Computed values

| Crystal | Case | Theory | Electronic energy of the triplet state with respect to the quintet state [eV] |
|---|---|---|---|
| gaseous Ru(dmae)⁻ | quintet, anion of: (2-dimethylaminoethoxo)ruthenium | ωB97M-V//ωB97X-D3(BJ) | 0.33 |